Simulation summary

crystal; symmetry; case; expt.; theory; remark; result
LuCr2AlO6; R3; -; -; HSEsol; -; lowest q = 0 optical phonon frequency ν_opt (minus sign if imaginary) 157.2 cm-1
post-perovskite Fe2O3; Cmcm; -; Fe2O3 (α, R-3c): ordered moment 4.9 μB (for Fe, 4.2 K); MS-B86bl; -; largest single-site spin moment (m_max) 3.996 μ_B
Sr3Zn2Sn2; Immm; -; -; r²SCAN; -; N(E) within ~0.2 eV of EF 0.396 states/eV per atom
ordered Nb0.5Ta0.5S1.75Te0.25; Pm; -; -; r²SCAN; doubtful: it includes the strain energy of another functional's geometry; heat of formation -1.09 eV/atom
Ag4Au5Zn; P2/m; -0.5% uniaxial strain along [100]; -; HSE; -; "N(E) within ~0.2 eV of EF 0.235 states/eV per atom; E_strain 0.142 meV per atom; tension-positive uniaxial stress 0.412 GPa"
C8H5NiS5; P21; at 6 GPa; -; MACE-MPA-0+D3(BJ) (machine-learned potential); "doubtful: it relaxed to a cell whose proportions differ from the given one's by over 8%; without LO-TO splitting"; highest phonon wavenumber at q = 0 (without LO–TO splitting) 3192 cm-1
MoMn2Al5; I4/mmm; -4.5% uniaxial strain along [100], other dimensions held; -; r²SCAN; -; "⟨dNN⟩ 2.577 angstrom; distance from aluminum to the closest atom in its first coordination shell 2.552 angstrom; distance from Al to its farthest first-shell neighbor 2.830 angstrom"
Fe5Pt4Ni; Pmmm; +2.4% biaxial strain in the (001) plane; -; HSE; -; net magnetization 1.88 μ_B/atom
Sr3As2; Fdd2; -; Sr3As2 (phase not stated): formation enthalpy -147.3 kcal/mol, or -1.278 eV/atom (298 K); r²SCAN; -; heat of formation -1.25 eV/atom
NbWRuCo5; Pmm2; -; -; r²SCAN; -; heat of formation 0.04 eV/atom
WSe2; P-6m2; -; WSe2 (hexagonal, P63/mmc): density 9 g/cm³; r2SCAN+rVV10; -; "lattice parameter a 3.304 angstrom; unit cell dimension c 20.36 angstrom; D_calc 8.842 g/cm^3; ⟨dNN⟩ 2.534 angstrom; distance from tungsten to the closest atom in its first coordination shell 2.534 angstrom; distance from W to its farthest first-shell neighbor 2.534 angstrom"
CrSiO3; Pmma; spins up-up-down; -; vdW-DF2; -; theoretical VBM–CBM gap 1.01 eV
Ni8AgAu3; P-6m2; -; -; GGA-PBEsol; -; "reflectivity R(λ = 589 nm) 64.22 %; optical constant n at 589 nm 2.259; absorption index k at 589 nm 3.825; optical constant n at 193 nm 1.420; absorption index k at 193 nm 1.597"
Cd2MnPN4; Fmm2; -; -; r²SCAN; -; "shear sound speed (polycrystalline) 3.306 km/s; Debye temperature from elastic wave velocities 475.0 K"
Ti5Te4; I4/m; at 0.5 GPa; -; LDA; -; N(E) within ~0.2 eV of EF 0.702 states/eV per atom
HfNb6C2N5; Imm2; at 16 GPa; -; GGA-PBEsol; -; atomic volume 10.3 Å3/atom